PBEsol+DMFT run on tetragonal Ti₂VIr₂CoAl₂ in P4̄m2 finished: maximum PM-phase persistent d-shell moment = 2.392 Bohr magnetons, largest instantaneous d-shell moment m_inst = 2.798 Bohr magnetons